TaMn2Ga [P4/mmm, tetragonal] was studied in SCAN, where its N(E) within ~0.2 eV of E_F equals 0.495 states/eV per atom, its average band velocity magnitude at E_F equals 2.996 10⁵ m/s, its spin polarisation of the electronic states near the Fermi level equals -43.86 % and its largest atomic spin magnetic moment equals 1.752 Bohr magnetons.
Within rev-vdW-DF2, C4Cl3CoO4Ge [R3, rhombohedral] (at 0.5 GPa) (remark: doubtful) is found to have a hole conductivity effective mass (directional harmonic mean) of 7.661 m0.